- polar o-ZrO2 with 6.25% of the cations replaced by Si, ε_biax = -3%, (001) film, one Zr30Si2O64 SQS, monodomain, axes: 1 long, 3 along P (P = 0 in fluorite): DFT-PBEsol (remark: not checked against measurements) stiffness tensor element c44 81 GPa, stiffness tensor element c55 91 GPa, stiffness tensor element c66 130 GPa
- polar orthorhombic HfO2 (space group 29) with cation-site Y at 6.25% and compensating O vacancies on 1.56% of the O sublattice, ε_biax = +1%, (001) film, one Hf30Y2O63 SQS, monodomain, axes: 1 long, 3 along P (P = 0 in fluorite): DFT (LDA) (remark: not checked against measurements) stiffness tensor element c44 88 GPa, stiffness tensor element c55 84 GPa, stiffness tensor element c66 119 GPa
- lanthanum- and aluminum-doped Pca2_1 ZrO2 with the two dopants on 3.12% and 3.12% of the cation sites respectively and 1.56% of the O sites vacant for charge compensation, 0 GPa, Zr30LaAlO63 quasirandom supercell, single configuration, single domain, 1-axis on the long axis, 3-axis on the polarization vector as defined from cubic fluorite: DFT-HSE06 (remark: not checked against measurements) stiffness tensor element c44 86 GPa, stiffness tensor element c55 77 GPa, stiffness tensor element c66 109 GPa
- polar orthorhombic ZrO2 (space group 29) with cation-site Sr at 3.12% and compensating O vacancies on 1.56% of the O sublattice, 0 GPa, Zr31SrO63 quasirandom supercell, single configuration, single domain, 1-axis on the long axis, 3-axis on the polarization vector as defined from cubic fluorite: DFT-r2SCAN (remark: not checked against measurements) stiffness tensor element c44 82 GPa, stiffness tensor element c55 76 GPa, stiffness tensor element c66 108 GPa
- polar orthorhombic (Pca21) ZrO2 with Ca on 9.38% of the cation sites and compensating vacancies on 4.69% of the O sites, stress-free, one quasi-random Zr29Ca3O61 cell, single domain, axis 1 the long one and 3 along the polarization as counted from fluorite: DFT (LDA) (remark: not checked against measurements; the polar phase is strongly distorted) stiffness tensor element c44 65 GPa, stiffness tensor element c55 65 GPa, stiffness tensor element c66 81 GPa
- polar orthorhombic ZrO2 (space group 29) with cation-site Y at 12.5% and compensating O vacancies on 3.12% of the O sublattice, ε_biax = +2%, (001) film, one Zr28Y4O62 SQS, monodomain, axes: 1 long, 3 along P (P = 0 in fluorite): r2SCAN+rVV10 (remark: not checked against measurements; a more distorted form of the stress-free polar phase is lower) stiffness tensor element c44 70 GPa, stiffness tensor element c55 57 GPa, stiffness tensor element c66 84 GPa
- polar orthorhombic ZrO2 (space group 29) with cation-site Mg at 6.25% and compensating O vacancies on 3.12% of the O sublattice, 0 GPa, Zr30Mg2O62 quasirandom supercell, single configuration, single domain, 1-axis on the long axis, 3-axis on the polarization vector as defined from cubic fluorite: DFT-r2SCAN (remark: not checked against measurements) stiffness tensor element c44 66 GPa, stiffness tensor element c55 63 GPa, stiffness tensor element c66 88 GPa
- HfO2:(Al,F) in the polar Pca2₁ phase, 12.5% cation-site Al and 6.25% anion-site F, 0 GPa, Hf28Al4O60F4 quasirandom supercell, single configuration, single domain, 1-axis on the long axis, 3-axis on the polarization vector as defined from cubic fluorite: DFT-HSE06 (remark: not checked against measurements; a more distorted form of the stress-free polar phase is lower) stiffness tensor element c44 82 GPa, stiffness tensor element c55 35 GPa, stiffness tensor element c66 94 GPa
- oxygen-deficient ferroelectric o-phase Hf0.25Zr0.75O2 (Pca2_1), uncompensated, O-site vacancy fraction 3.12%, 0 GPa, Zr24Hf8O62 quasirandom supercell, single configuration, single domain, 1-axis on the long axis, 3-axis on the polarization vector as defined from cubic fluorite: DFT (LDA) (remark: not checked against measurements) stiffness tensor element c44 88 GPa, stiffness tensor element c55 96 GPa, stiffness tensor element c66 134 GPa
- polar orthorhombic Hf0.5Zr0.5O2 (space group 29) with cation-site Sr at 3.12% and compensating O vacancies on 1.56% of the O sublattice, ε_biax = +2%, (111) film, one Zr16Hf15SrO63 SQS, monodomain, axes: 1 long, 3 along P (P = 0 in fluorite): DFT (LDA) (remark: not checked against measurements) stiffness tensor element c44 80 GPa, stiffness tensor element c55 72 GPa, stiffness tensor element c66 105 GPa
- polar orthorhombic (Pca21) Hf0.5Zr0.5O2 with Mg on 6.25% of the cation sites and compensating vacancies on 3.12% of the O sites, (001) film at +2% biaxial strain, one quasi-random Hf15Zr15Mg2O62 cell, single domain, axis 1 the long one and 3 along the polarization as counted from fluorite: DFT-r2SCAN (remark: not checked against measurements) stiffness tensor element c44 71 GPa, stiffness tensor element c55 56 GPa, stiffness tensor element c66 82 GPa
- polar orthorhombic (Pca21) HfO2 with La on 6.25% of the cation sites and Nb on 6.25% of the cation sites, 0 GPa, Hf28La2Nb2O64 quasirandom supercell, single configuration, single domain, 1-axis on the long axis, 3-axis on the polarization vector as defined from cubic fluorite: r2SCAN+rVV10 (remark: not checked against measurements) stiffness tensor element c44 92 GPa, stiffness tensor element c55 88 GPa, stiffness tensor element c66 128 GPa
- ZrO2:(Ga,F) in the polar Pca2₁ phase, 3.12% cation-site Ga and 1.56% anion-site F, 0 GPa, Zr31GaO63F quasirandom supercell, single configuration, single domain, 1-axis on the long axis, 3-axis on the polarization vector as defined from cubic fluorite: DFT (LDA) (remark: not checked against measurements) stiffness tensor element c44 80 GPa, stiffness tensor element c55 85 GPa, stiffness tensor element c66 124 GPa
- polar orthorhombic (Pca21) ZrO2 with Yb on 12.5% of the cation sites and compensating vacancies on 3.12% of the O sites, stress-free, one quasi-random Zr28Yb4O62 cell, single domain, axis 1 the long one and 3 along the polarization as counted from fluorite: DFT-r2SCAN (remark: not checked against measurements) stiffness tensor element c44 52 GPa, stiffness tensor element c55 58 GPa, stiffness tensor element c66 91 GPa
- polar orthorhombic (Pca21) ZrO2 with uncompensated vacancies on 3.12% of the O sites, (111) film at -2% biaxial strain, Zr32O62 cell, single domain, axis 1 the long one and 3 along the polarization as counted from fluorite: DFT-PBEsol (remark: not checked against measurements) stiffness tensor element c44 84 GPa, stiffness tensor element c55 96 GPa, stiffness tensor element c66 131 GPa
- polar orthorhombic ZrO2 (space group 29) with cation-site Ga at 6.25% and compensating O vacancies on 1.56% of the O sublattice, ε_biax = -3%, (001) film, one Zr30Ga2O63 SQS, monodomain, axes: 1 long, 3 along P (P = 0 in fluorite): DFT (LDA) (remark: not checked against measurements) stiffness tensor element c44 72 GPa, stiffness tensor element c55 77 GPa, stiffness tensor element c66 127 GPa
- polar orthorhombic ZrO2 (space group 29) with cation-site Be at 3.12% and compensating O vacancies on 1.56% of the O sublattice, ε_biax = +2%, (001) film, one Zr31BeO63 SQS, monodomain, axes: 1 long, 3 along P (P = 0 in fluorite): DFT-PBEsol (remark: not checked against measurements) stiffness tensor element c44 70 GPa, stiffness tensor element c55 47 GPa, stiffness tensor element c66 82 GPa
- polar orthorhombic HfO2 (space group 29) with cation-site Sc at 6.25% and compensating O vacancies on 1.56% of the O sublattice, ε_biax = -1%, (111) film, one Hf30Sc2O63 SQS, monodomain, axes: 1 long, 3 along P (P = 0 in fluorite): DFT (LDA) (remark: not checked against measurements) stiffness tensor element c44 91 GPa, stiffness tensor element c55 98 GPa, stiffness tensor element c66 136 GPa
- polar orthorhombic HfO2 (space group 29) with cation-site La at 6.25% and compensating O vacancies on 1.56% of the O sublattice, ε_biax = 0%, (111) film, one Hf30La2O63 SQS, monodomain, axes: 1 long, 3 along P (P = 0 in fluorite): DFT (LDA) (remark: not checked against measurements) stiffness tensor element c44 90 GPa, stiffness tensor element c55 88 GPa, stiffness tensor element c66 122 GPa
- gadolinium- and scandium-doped Pca2_1 ZrO2 with the two dopants on 6.25% and 6.25% of the cation sites respectively and 3.12% of the O sites vacant for charge compensation, 0 GPa, Zr28Gd2Sc2O62 quasirandom supercell, single configuration, single domain, 1-axis on the long axis, 3-axis on the polarization vector as defined from cubic fluorite: r2SCAN+rVV10 (remark: not checked against measurements; a more distorted form of the stress-free polar phase is lower) stiffness tensor element c44 72 GPa, stiffness tensor element c55 67 GPa, stiffness tensor element c66 97 GPa
- polar orthorhombic (Pca21) Hf0.5Zr0.5O2 with Gd on 3.12% of the cation sites, Ga on 3.12% of the cation sites and compensating vacancies on 1.56% of the O sites, stress-free, one quasi-random Hf15Zr15GdGaO63 cell, single domain, axis 1 the long one and 3 along the polarization as counted from fluorite: DFT-HSE06 (remark: not checked against measurements) stiffness tensor element c44 82 GPa, stiffness tensor element c55 71 GPa, stiffness tensor element c66 112 GPa
- polar orthorhombic ZrO2 (space group 29) with cation-site Er at 6.25% and compensating O vacancies on 1.56% of the O sublattice, ε_biax = -2%, (001) film, one Zr30Er2O63 SQS, monodomain, axes: 1 long, 3 along P (P = 0 in fluorite): DFT-PBEsol (remark: not checked against measurements) stiffness tensor element c44 78 GPa, stiffness tensor element c55 81 GPa, stiffness tensor element c66 122 GPa
- polar orthorhombic (Pca21) Hf0.5Zr0.5O2 with Gd on 6.25% of the cation sites and compensating vacancies on 1.56% of the O sites, (001) film at -3% biaxial strain, one quasi-random Hf15Zr15Gd2O63 cell, single domain, axis 1 the long one and 3 along the polarization as counted from fluorite: DFT-PBEsol (remark: not checked against measurements) stiffness tensor element c44 84 GPa, stiffness tensor element c55 88 GPa, stiffness tensor element c66 133 GPa
- polar o-ZrO2 with 18.8% of the cations replaced by Ce, 0 GPa, Zr26Ce6O64 quasirandom supercell, single configuration, single domain, 1-axis on the long axis, 3-axis on the polarization vector as defined from cubic fluorite: DFT-r2SCAN (remark: not checked against measurements) stiffness tensor element c44 75 GPa, stiffness tensor element c55 65 GPa, stiffness tensor element c66 95 GPa